Simulation summary

4H-SiC, pair made of a carbon antisite on the silicon site and a vanadium substitutional on silicon, 4H polytype, charge 0, spin 1/2, on the quasi-cubic site of Si and the quasi-cubic site of Si, about C1 symmetry, nucleus: Si with 4 C at 1.87 to 1.89 Å, 3.14 Å from the atom with the most spin
functional: HSE06
net unpaired spin inside the atomic Voronoi polyhedron: 0.010 electrons
s-orbital spin population in the atom's PAW sphere: 0.003 electrons
p-orbital spin population in the atom's PAW sphere: 0.006 electrons

gaseous Y(NH2)(NMe2)2⁻, doublet, anion of: amidobis(dimethylamido)yttrium
functional: ωB97X-D3(BJ)
net atomic charge of yttrium in the Hirshfeld scheme: 0.20 e
total Hirshfeld charge of the coordinated NH2 group: -0.37 e
Hirshfeld charge on each NMe2 ligand: -0.41 e
integrated spin density on the Y atom (Hirshfeld partitioning): 0.87
Hirshfeld spin on NH2: 0.03
net Hirshfeld spin per N(CH3)2 fragment: 0.05